First-principles data

When Zr at the Ru(0001)/β-Si3N4(0001) coincidence interface (substitutional on Ru (0.9 Å from the interface plane, one solute per 1.58 nm²), 25:3 commensurate cells, misorientation 30°, Si3N4 strains 2.6% and 2.6%) is calculated with r2SCAN (remark: not checked against measurements; an idealized interface, with no sites tried inside the Si3N4), the E_seg vs. substitutional solute in bulk Ru (E_seg < 0: segregation favored) is -1.70 eV. We ran r2SCAN on Mo in hcp Ru at the symmetric tilt grain boundary with boundary plane (10-13) and rotation axis [1-210] (solute on the Ru site 2.6 Å away from the interface plane, boundary area of 0.67 nm² per solute atom) (remark: this method missed its lab check) and found that its E_seg vs. substitutional solute in bulk Ru (E_seg < 0: segregation favored) is -0.01 eV. When Ti-segregated Ru(0001)/wz-AlN(000-1) coincidence interface, N-terminated (most compressed Ru site substituted (one solute per 0.76 nm²), 4:3 commensurate cells, misorientation 30°, AlN strains 0.5% and 0.5%) is calculated with r2SCAN (remark: not checked against measurements; an idealized interface, with no sites tried inside the AlN), the E_seg vs. substitutional solute in bulk Ru (E_seg < 0: segregation favored) is -0.13 eV. We ran RPBE on Mn at the coincidence interface of Ru(0001) with Ta-terminated WC-type TaN(0001) (one solute atom per 1.01 nm², matched at 16:13 surface cells, rotated by 13.9°, TaN strained by 2.2% and 2.2%) (remark: not checked against measurements; an idealized interface, with no sites tried inside the TaN) and found that its solute segregation energy to the lowest-energy site from a substitutional site in bulk Ru (negative if bound) is -0.07 eV.